DFT results

[r²SCAN] MgNiAl9 [P63/mmc]: bulk modulus K = 80 GPa
[r²SCAN] Nb4MoGe3 [I4/mcm]: bulk modulus K = 201 GPa
[r²SCAN+rVV10] Y3AlTe6 [Cmc2_1]: bulk modulus K = 46 GPa
[r²SCAN] yttrium oxide fluoride (YOF) [Pbca]: bulk modulus K = 144 GPa